When Lu substituting for W in hexagonal WC (P-6m2) (1 in 18) is calculated with rev-vdW-DF2 (remark: doubtful: it includes the strain energy of another functional's geometry), the substitution energy is 2.84 eV.

We ran HSEsol on rhombohedral ordered YTe$_{0.5}$S$_{0.5}$ (R3m) (remark: doubtful: the average over energy may be far from the value at the Fermi level itself, and can even change the other way) and found that its density of states within about 0.4 eV of the Fermi level is 0.243 states/eV per atom.